Q: What does DFT-r2SCAN give for Ga2Ge in No. 63?
A: The heat of formation is 0.1 eV atom⁻¹.

Task: estimate the r²SCAN+rVV10 result for Ag2CoS3Zn in No. 46.
Answer: heat of formation -0.4 eV atom⁻¹

Q: What does DFT-r2SCAN give for Co3Si5 in No. 12?
A: The heat of formation is -0.4 eV atom⁻¹.

Task: estimate the DFT-r2SCAN result for Fe5Si3 in No. 141.
Answer: heat of formation -0.2 eV atom⁻¹
Experimentally, Fe5Si3 (P63/mcm) has a formation enthalpy of -244.8 kJ/mol, or -0.3171 eV/atom.